Calculated properties

compound  space group  case  functional  remark  result
Mo-doped ZnO (P63mc, 6.25% of Zn sites substituted, 2.6×10²¹ cm⁻³)  -  periodic array of neutral dopants, at the undoped r2SCAN lattice, no spin-orbit coupling  TASK on r2SCAN geometries  not checked against measurements; dopant states pin the Fermi level, so the carrier count is an estimate  Fermi level above the conduction band edge (undoped host with as many electrons in rigid bands) 1.445 eV; density of states at the Fermi level (undoped host with as many electrons in rigid bands) 2.6e+21 per eV per cm³
TiSi2  Fddd  Hf on Ti's site  DFT-r2SCAN  -  Bader charge of Hf 1.31 e; magnetic moment of Hf 0.0 μB; relaxation volume 6.4 Å³; shortest Hf-Si distance 2.61 Å; shortest Hf-Ti distance 3.19 Å